{"formula": "V_O with added N near the a-HfO2/a-In2O3 interface", "case": "d_int = 5.4 Å (in a-HfO2, from interface #1)", "xc": "HISS", "remark": "one site in one model; shallow levels aren't counted; the defect moves or rebonds away from this site; includes a wider rearrangement of the stack", "stable charge state at the VBM of amorphous In2O3 [e]": 4, "stable charge state at the CBM of amorphous In2O3 [e]": -1}